Crystal, Space group, Theory, Partial birefringence n_g − n_m
Cl2Pd2Te, #72, derived from perturbation theory for the dielectric response (r²SCAN), 0.797
CCl4Lu2N2, #12, derived from perturbation theory for the dielectric response (r²SCAN), 0.086